Computed values

tetragonal AlFe<sub>2</sub> in I4/mmm, (100) face, d<sub>slab</sub> = 5.7 Å
functional: PBEsol
surface energy per unit area: 2.58 J/m2

hexagonal PPdSm in P6<sub>3</sub>/mmc, (11-20) face, d<sub>slab</sub> = 8.3 Å
functional: PBEsol
surface energy per unit area: 1.42 J/m2